We ran rev-vdW-DF2 on an ordered monolayer of the carboxylic acid C13H23F3O2 (R-COOH → RCOO* + ½ H2, R = 12,12,12-trifluorododecyl) on adsorbate-free Pt(111) surface (remark: this kind of calculation missed its lab check) and found that its most favourable monolayer density in terms of energy per molecule (of 3.75, 4.28 and 5) is 3.75 molecules/nm². When a bilayer of GaSe-type Ga2SSe (Se-Ga-Ga-S from the bottom) on SnS2 midway between AbC AbbA and AbC BccB stacking (stacking listed bottom to top, anions in uppercase, layers strained to a common in-plane lattice constant) is calculated with rev-vdW-DF2 (remark: not checked against measurements), the ΔV (top vacuum − bottom vacuum) is -152.4 mV. When the gas-phase addition of SiH2Cl2 to CrO2Cl2 to form CrO(SiH2ClO)Cl3 is calculated with transition-state theory with Eckart tunneling on r²SCAN-D4//ωB97X-D3(BJ) (remark: not checked against measurements; part of the path wasn't followed, so the barrier may be higher; may be far slower at low pressure), the log₁₀[k∞(100 °C)/(cm³ molec⁻¹ s⁻¹)] is -28.5, the log₁₀[k∞(200 °C)/(cm³ molec⁻¹ s⁻¹)] is -25.6, the log₁₀[k∞(300 °C)/(cm³ molec⁻¹ s⁻¹)] is -23.7 and the log₁₀[k∞(400 °C)/(cm³ molec⁻¹ s⁻¹)] is -22.4. We ran DD-PBE0 on HSE06 geometries on a substitutional S impurity at the C site complexed with a C-on-Si antisite in 4H-SiC (4H polytype, charge +1, spin 1/2, on the hexagonal site of C and the quasi-cubic site of Si, about Cs symmetry, nucleus: C with 4 Si at 1.88 to 1.90 Å, 4.38 Å from the atom with the most spin) and found that its ¹³C isotropic hyperfine parameter a_iso is 17.3 MHz, its ¹³C anisotropic hyperfine parameter b (A∥ = a + 2b) is 1.51 MHz and its Voronoi spin population of the atom is 0.015 electrons.